the reaction Ru(C2H5)* + H* → Ru* + C2H6* on Ru(10-11) was studied in RPBE//rev-vdW-DF2 (remark: the saddle is only one stage's, and another may be higher; DFT didn't follow the whole path), where its activation energy relative to the separately adsorbed reactants equals 0.95 eV.
Within rev-vdW-DF2//r2SCAN+rVV10, AlMe2Cl adsorbed on hydroxylated monoclinic HfO2(-111), with 2.3 terminal OH and 2.3 bridging OH per nm² (not dissociated, surface concentration 0.76E14 cm-2) (remark: not checked against measurements) is found to have an E_ad with ½ E([AlMe2Cl]2) as the gas-phase reference of -1.43 eV.
Within DFT-HSE06, wurtzite-structure Ga0.75Sc0.25N with 2.08% of its cation sites occupied by La (fully relaxed, single Ga35Sc12LaN48 SQS) (remark: not checked against measurements) is found to have a v_L along c at constant D of 7.28 km s⁻¹.
The reaction N-H* + Ru(PhEt)(Et-chd) → N-Ru(PhEt)(Et-chd·H)* (Ru(PhEt)(Et-chd) = (1-ethyl-1,4-cyclohexadiene)(ethylbenzene)ruthenium) on NH2/NH3-terminated AlN(0001), with NH2 on 3/4 and NH3 on 1/4 of the topmost Al atoms (1.00 nm² slab cell, gas phase at 10 Pa) was studied in transition-state theory on ωB97M-V//r2SCAN+rVV10 (remark: r2SCAN+rVV10 missed its lab check on sticking probabilities; a lower path may exist; crowded by its periodic images; includes a surface proton's move; the polar slab has an unscreened field; the product can fall back, so it assumes a further step that takes 1 s; with estimated vibrations), where its log10 of the site-normalized net reaction rate in s⁻¹ at 150 °C, with competing channels neglected equals -38.5, its log10 of the site-normalized net reaction rate in s⁻¹ at 250 °C, with competing channels neglected equals -34.4, its log10 of the site-normalized net reaction rate in s⁻¹ at 350 °C, with competing channels neglected equals -31.6 and its log10 of the site-normalized net reaction rate in s⁻¹ at 450 °C, with competing channels neglected equals -29.5.
Within B3LYP-D4/C-PCM with no outer waters, the aqueous [VO(H2O2)(O2)(H2O)3]⁺ ion (distorted pentagonal bipyramidal, singlet, ligand bound by 2 O and 1 OH, protonated at O and coordinated O; ligand, in any protonation state: peroxide) is found to have a harmonic wavenumber of the highest-frequency mode of 3827 cm^-1.
Within r2SCAN+rVV10, polar orthorhombic (Pca21) ZrO2 with La on 12.5% of the cation sites and compensating vacancies on 3.12% of the O sites (stress-free, one quasi-random Zr28La4O62 cell, uniform polarization reversal through the tetragonal structure) (remark: not checked against measurements; the polar phase is strongly distorted; the tetragonal structure is distorted; the reversed state isn't stable) is found to have a barrier to reach the tetragonal phase of 7.1 meV per formula unit.
LuNi2 Laves phase in Fd-3m (r2SCAN structure) was studied in DFT-r2SCAN, where its areal ballistic conductance for transport normal to the (001) plane equals 0.470 ×10¹⁵ S/m², its areal ballistic conductance for transport normal to the (110) plane equals 0.491 ×10¹⁵ S/m² and its areal ballistic conductance for transport normal to the (111) plane equals 0.500 ×10¹⁵ S/m².
Within one-shot HSE06 on r2SCAN+rVV10 orbitals and geometries, a free-standing (001) film of 8 cation layers cut from monoclinic (P21/c) ZrO2 (bare) (remark: not checked against measurements; the k-mesh can miss a band edge) is found to have a mean electron affinity χ of the two faces, referenced to the bulk conduction band minimum of 3.02 eV.
Within ωB97X-D3(BJ), gaseous [(GaF3)2]⁺ (doublet, cation of: gallium trifluoride dimer) is found to have a Hirshfeld atomic charge of each Ga of 0.87 e, a least positive Hirshfeld charge at a single F center of -0.20 e, a most positive Hirshfeld charge on a single F atom of -0.02 e, a Hirshfeld atomic spin population of each Ga of 0.01, a minimum Hirshfeld atomic spin population ρ_s(F) of 0.00 and a max. Hirshfeld spin on any one F atom of 0.49.
Within r2SCAN+rVV10 with HSE06 band edges, the Si interstitial in indium aluminum arsenide In3AlAs4 in P-43m, #215 (atomically ordered alloy, growth limit most favourable to defect formation, silicon chemical potential of 0 eV measured from the element) (remark: a lower state may be missing; the guest may have taken a host atom's site; an unsure finite-size correction; not checked against measurements) is found to have a formation energy E_f of the defect with charge +4 for a Fermi level at the top of the valence band of 1.34 eV.
the formation of SiCl* and an adsorbed hydrogen atom from SiHCl* on silicon-terminated C49-type TiSi2(021) (Miller indices for a < c < b) was studied in rev-vdW-DF2 (remark: this method missed its lab check), where its forward activation barrier from the adsorbed reactant equals 0.24 eV.
Within r2SCAN+rVV10, a surface Al atom (bonded to 6 Ru and 3 Al, and to 2 C and Ru of the adsorbate; 0.1 Å below the adsorbate-free surface's top heavy atom) beside intact adsorbed tricarbonyl(1,3-cyclohexadiene)ruthenium on clean (110)-oriented RuAl surface (coverage = 1.00/nm2) is found to have a shortest Al-Ru bond distance of 2.47 Å, a distance from Al to its farthest bonded Ru neighbor of 2.64 Å, a length of the shortest aluminum–aluminum bond of 2.89 Å, a maximum Al–Al bond length of 2.93 Å, a length of the shortest aluminum–carbon bond to the adsorbate of 2.25 Å and a length of the longest aluminum–carbon bond to the adsorbed species of 2.30 Å.
Within r2SCAN ΔSCF, the complex formed by a Sn-on-Si substitution and a Si vacancy defect in alpha-quartz silica (charge 0, atom: O with 1 Si at 1.58 Å and 1 Sn at 1.91 Å, 1.9 Å from the defect) (remark: such values missed their lab check) is found to have a ΔE_B(O 1s) relative to the perfect crystal of -1.12 eV, an initial-state contribution to the O 1s core-level shift relative to the perfect crystal of -0.57 eV and a final-state contribution to the O 1s core-level shift relative to the perfect crystal of -0.55 eV.
the reaction Al(N(CH3)2)(iPr-amd)* → Al(N(CH3)2)* + iPr-amd* on Al-terminated θ-CuAl2(001) (iPr-amd: N,N'-diisopropylacetamidinate) was studied in r2SCAN+rVV10//rev-vdW-DF2 (remark: this method puts whole depositions too far uphill), where its reaction energy at infinite separation of the adsorbed species equals 0.26 eV.
Within ωB97M-V//ωB97X-D3(BJ), gaseous SiMeCl2 (name: dichloro(methyl)silicon) is found to have a Si 3p component of the MO emptied upon vertical ionization of 42 %, a Cl 3p component of the MO emptied upon vertical ionization of 23 %, a Si 3s component of the MO emptied upon vertical ionization of 19 %, a C 2p component of the MO emptied upon vertical ionization of 6 %, a residual weight of the vertically ionized orbital after projecting out the occupied free-atom shells of 5 % and an rms radius of the orbital vacated by ionization without geometry relaxation of 1.8 Å.
solid In(C7H14NOS)3 (C7H14NOS has SMILES CC(C)N(C(=O)[S-])C(C)C) (molecular solid, P-1, 2 f.u. per primitive cell) was studied in r2SCAN+rVV10//rev-vdW-DF2 (remark: the same calculation in rev-vdW-DF2 missed its lab check on differences between like compounds), where its electronic sublimation energy (no vibrational corrections) equals 193.2 kJ/mol and its enthalpy of sublimation at 298 K equals 189.8 kJ/mol.
An ordered monolayer of the sulfonic acid C18H38O3S (R-SO3H → RSO3* + ½ H2, R = octadecyl) on clean Co(0001) (areal density 3.17 nm⁻², 1-molecule supercell) was studied in r2SCAN+rVV10 on rev-vdW-DF2 geometries (remark: not checked against measurements), where its per-molecule reaction energy ΔE_r (from the uncoated surface and gaseous reactant, ΔE_r < 0 favorable) equals -2.79 eV and its bare-substrate work function equals 5.12 eV.
near-interfacial nitrogen vacancy in the SiO2/GaN(1-100) system (GaN side of interface 2, d = 0.6 Å, NN = 3 Ga + 1 Si) was studied in DFT-r2SCAN (remark: one site in one model; one charge is only metastable; the defect moves or rebonds away from this site; the same calculation in HSE06 missed its lab check), where its E_t − E_v (+1/0), GaN equals 2.52 eV, its E_t − E_v (+1/-1), GaN equals 2.50 eV and its E_t − E_v (0/-1), GaN equals 2.49 eV.
Within RPBE on rescaled r2SCAN geometries, a free-standing (111) nanofilm (thickness 3.11 nm) of iridium in Fm-3m, #225 (14-atomic-layer film with current flowing along [10-1] at 300 K) (remark: not checked against measurements) is found to have a ballistic conductance per unit width at E − E_F = -0.2 eV of 70.1 G₀/nm, a ballistic conductance per unit width at E − E_F = -0.1 eV of 70.0 G₀/nm, a ballistic conductance per unit width at E − E_F = +0.1 eV of 69.8 G₀/nm and a ballistic conductance per unit width at E − E_F = +0.2 eV of 67.4 G₀/nm.
Si(100)-(2×1) surface with every dimer terminated by one H per atom, loaded with 1.7 HF/nm² (surface area of 1.18 nm² per cell) was studied in r2SCAN+rVV10 (remark: a rebuilt layer, which a real surface needn't reach; from a provisional projection), where its ICOHP_avg,before of retained Si–Si back bonds for surface Si that ends up bonded to 1 added H equals -5.49 eV and its mean ICOHP of the intact Si–Si back bonds after modification, for surface Si bonded to 1 added H equals -5.53 eV.
Within r2SCAN+rVV10, monoclinic (P21/c) ZrO2 with Ti on 9.38% of the cation sites (stress-free, one quasi-random Zr29Ti3O64 cell) (remark: not checked against measurements) is found to have a bulk modulus (Voigt–Reuss–Hill average) of 162 GPa and a G_VRH of 88 GPa.
Within DFT (LDA), Ca-Ti co-doped wurtzite AlN with 25% Ca and 25% Ti on the cation sites (fully relaxed, single Al24Ca12Ti12N48 SQS) (remark: the same calculation in r2SCAN+rVV10 missed its lab check) is found to have a kt2 (electromechanical coupling) of 15.8 %.
the gas-phase ion-pair formation e⁻ + PH2(iPr) → PH(iPr)⁺ (rearranged) + H⁻ + e⁻ was studied in B2GP-PLYP-D3(BJ)//ωB97X-D3(BJ) (remark: not checked against measurements), where its 0 K thermochemical threshold energy equals 10.63 eV.
A Si vacancy defect in β-silicon nitride (charge -1, spin 1/2, about C1 symmetry, nucleus: Si with 4 N at 1.69 to 1.74 Å, 1.69 Å from the atom with the most spin) was studied in DFT-HSE06 (remark: the isotropic part lacks core polarization), where its eigenvalue of A(²⁹Si) closest to zero equals 19.5 MHz, its median-magnitude eigenvalue of A(²⁹Si) equals 26.8 MHz and its largest-magnitude principal value of the ²⁹Si hyperfine tensor equals 27.6 MHz.
Within ωB97M-V/SMD//B3LYP-D4, the aqueous cleavage of the Sn-O bond of Sn(OH)3-OGa(OH)2(H2O) (a cluster model of an oxide of In, Ga, Zn or Sn, such as IGZO or ITO) by H3PO4 (3 extra explicit H2O, [etchant] = 1 M, incoming ligand coordinates to the metal first) (remark: this method missed its lab check; in ωB97M-V/SMD it lies below a neighboring minimum, so is no barrier from that side; includes the metal's uptake of water; the metal may hold too few waters; forms with a further bridge, which can be much lower, were left out) is found to have a free energy of the Sn–O bond-breaking transition state TS4 relative to the isolated reactants at 25 °C of -37.2 kJ/mol.
Within r2SCAN+rVV10, the reaction OctPO3H2 → C8H18O3P* + H* (by O-H scission, with the H going to the surface's N; OctPO3H2 = octylphosphonic acid) on clean TiN (100) facet (A = 1.78 nm² per cell) (remark: not checked against measurements) is found to have a reaction energy from the separated reactants to the adsorbed products of -3.02 eV.
rock salt AlN with Mg on 12.5% of the cation sites and Si on 12.5% of the cation sites (stress-free, one quasi-random Al36Mg6Si6N48 cell) was studied in DFT (LDA) (remark: the same calculation in r2SCAN+rVV10 missed its lab check), where its total energy difference with respect to the wurtzite phase equals 191.0 meV per formula unit.
Within ωB97M-V/C-PCM//B3LYP-D4, the aqueous cleavage of the Si-H bond of Si(OSiH3)3-H (a cluster model of silicon's native oxide) by F⁻ (microsolvated by 3 extra waters, 1 mol/L etchant, associative route) (remark: this method missed its lab check) is found to have a Gibbs energy of activation at 25 °C taken as the largest increase from the reactants or any preceding minimum of 77.6 kJ/mol and a log₁₀(k_TST/s⁻¹) per bond (25 °C, [etchant] = 1 M) of -0.8.
the third intermediate in the aqueous cleavage of the In-As bond of In(OH)2(H2O)-AsH2 (a cluster model of InAs) by HF2⁻ (3 further explicit waters, etchant at 1 mol/L, a path on which the metal first binds the new group; at this point: with the bond whole and a new group other than water on the metal) was studied in ωB97M-V/SMD//B3LYP-D4, where its Wiberg bond index of the In–As bond to the leaving group equals 0.59, its q_IAO(central In) equals 1.47 e and its leaving-arsenic IAO charge equals 0.33 e.
the dissociation of adsorbed MoO2Cl2 into adsorbed MoOCl2 and O on Cl-covered, Si-terminated tetragonal MoSi2(112) (8.1 Cl nm⁻²) (in-plane cell area 1.24 nm²) was studied in harmonic transition-state theory on RPBE//rev-vdW-DF2 (remark: the surface itself rearranges; the layer rearranges into a higher form than its reference, and a lower one may exist; it may split as it lands; the layer has a lower arrangement that the search missed; may include a further rebuilding of the surface; may be too fast, as any rise to the separated fragments isn't counted; the reactant is unbound in this method, so this means little), where its log10 of the rate constant of the forward reaction in s⁻¹ at 200 °C equals 8.8, its log10 of the rate constant of the forward reaction in s⁻¹ at 300 °C equals 9.5 and its log10 of the rate constant of the forward reaction in s⁻¹ at 400 °C equals 10.1.
A P-on-In substitution in zincblende indium arsenide (charge state +2, free-carrier scattering neglected, defect concentration 1 × 10²⁰ cm⁻³) was studied in PBEsol (partly with r2SCAN force constants) + T-matrix and Boltzmann transport (remark: the same calculation in r2SCAN missed its lab check on dopants that give free carriers; the defect's scattering is probably a little low; the host's gap nearly or wholly closes in this functional), where its lattice thermal conductivity (T = 300 K, boundary mean free path Λ_b = 20 nm) equals 2.49 W m⁻¹ K⁻¹, its lattice thermal conductivity (T = 300 K, boundary mean free path Λ_b = 100 nm) equals 4.79 W m⁻¹ K⁻¹ and its lattice thermal conductivity (T = 300 K, boundary mean free path Λ_b = 1000 nm) equals 9.10 W m⁻¹ K⁻¹.
Within LAK on r2SCAN geometries, an In atom (bonded to 4 O and 1 H; to 5 O without the defect; 2.01 Å from the defect) at an O vacancy holding one H (charge +1; as H on metal; the missing O was bonded to 4 In; nearest metals In at 2.2 Å, In at 2.2 Å, In at 2.5 Å, In at 3.1 Å and Zn at 3.4 Å) in amorphous In-Ga-Zn oxide (In:Ga:Zn = 10:1:1) (remark: such values missed their lab check, which had only other elements; a learned potential made the glass; the sign means little, as η is near 1) is found to have a ¹¹⁵In NMR quadrupolar coupling parameter C_Q of -171 MHz.